| formula | space group | case | functional | E_vac − E_F [eV] | lab value |
|---|---|---|---|---|---|
| orthorhombic WMo₃N₂(1 0 0) surface | No. 44 | 4.2 Å film | PBEsol | 3.97 | - |
| Ru3Ga | P63/mmc | (0001) surface, 4.4 Å film | PBE | 4.79 | - |
| MoB | I41/amd | (110) surface, 6.6 Å film | r2SCAN | 4.65 | - |
| rock-salt cadmium(II) selenide(0 0 1) surface | - | 17.2 Å film | PBE | 5.09 | - |
| Ba₂IrO₄ | - | slab cut parallel to the (001) plane, about 13 Å thick (on the ordered crystal's own axes), with Pb for the outermost Ba | PBEsol | 3.95 | - |
| tetragonal HfCoNiSi₂(1 0 0) surface | No. 119 | 3.7 Å film | PBE+rVV10L | 4.41 | - |
| hcp Rh | P63/mmc | (10-11) surface, 8.3 Å film | PBE | 5.10 | Rh (Fm-3m): work function = 4.65 eV (mean of literature values, surface cleanliness less certain) |
| orthorhombic RuNiSi₂(0 1 0) surface | No. 31 | 16.4 Å film | r2SCAN | 4.59 | - |